{"formula": "RuO₄/β-Si₃N₄(0001) (clean surface)", "case": "molecular adsorption, coverage 0.67 nm⁻²", "xc": "r²SCAN+rVV10", "remark": "not fully relaxed; the surface is metastable, as it has a lower form", "shortest adsorbate–surface Ru–N distance [Å]": 1.95, "shortest adsorbate–surface O–Si distance [Å]": 1.59, "largest change in Ru-O bond length on adsorption [Å]": 0.287}